{"compound": "Li2Zn2S3", "space_group": "P42/nmc", "method": "hybrid DFT (HSE06)", "calculated smallest valence-to-conduction band separation at the same k-point [eV]": 3.63}
{"compound": "Ga3AlN4", "space_group": "I-42m", "system": "Cu(Ga)", "method": "the study of a defect (r2SCAN, against HSE06's band edges)", "defect formation energy at mid-gap under the most favorable growth conditions [eV]": 3.81}
{"compound": "CaGdTl2", "space_group": "Fm-3m", "system": "(110) slab", "method": "RPBE", "remark": "relaxed again to a volume 8% larger than its try's", "ΔE_N (RPBE) [eV]": -0.49}
{"compound": "GdHf3Ti7TaO24", "space_group": "Pm", "method": "DFT (r2SCAN)", "remark": "the magnetic order is undecided", "magnetic moment [μB per atom]": 0.19}
{"compound": "SrZn4Te5", "space_group": "P213", "method": "r2SCAN+rVV10", "rigidity modulus [GPa]": 21, "Young modulus [GPa]": 54}
{"compound": "Sm18Si4As17", "space_group": "R-3m", "method": "DFT (r2SCAN)", "volumetric mass density [g/cc]": 6.87, "energy above the lowest-energy combination of other phases [meV atom⁻¹]": 28, "density of states at the Fermi level [per eV per atom]": 0.16}
{"compound": "Zr3GaC2", "space_group": "P63/mmc", "method": "DFT (r2SCAN)", "average volume per atom [Å³/atom]": 15.7}
{"compound": "MoGa2", "space_group": "Cmcm", "method": "r2SCAN+rVV10", "magnetic moment [μB per atom]": 0.00}
{"compound": "BeSi4O9", "space_group": "Ccc2", "system": "start: r²SCAN", "method": "G0W0 from r2SCAN", "minimum direct G0W0 band gap (r2SCAN starting point) [eV]": 9.68, "E_g,dir − E_g (G0W0 on r2SCAN) [eV]": 0.22}
{"compound": "MgTaCoZn", "space_group": "F-43m", "method": "DFT (r2SCAN)", "ΔE_f [eV/atom]": 0.13}
{"compound": "BiGaO3", "space_group": "Pnma", "method": "a learned potential, on a structure that the potential relaxed and DFT didn't", "volume of the MLFF-optimized structure without DFT optimization [Å³/atom]": 11.49, "energy of formation ΔE_f from a machine-learned interatomic potential at the geometry optimized with that potential rather than DFT [eV/atom]": -1.659, "ML-potential decomposition energy (negative if stable, structure relaxed by the potential and not by DFT) [meV atom⁻¹]": 82}
{"compound": "YPdIn2", "space_group": "Cmcm", "system": "(010) slab", "method": "DFT (r2SCAN)", "work function φ [eV]": 3.43}